DFT results

compound, symmetry, theory, largest lasting moment of a d shell in the paramagnet [μB], largest instantaneous moment of a d shell [μB], mass enhancement of the quasiparticles
V2RhC, No. 166, PBEsol+DMFT, 0.117, 1.770, 1.211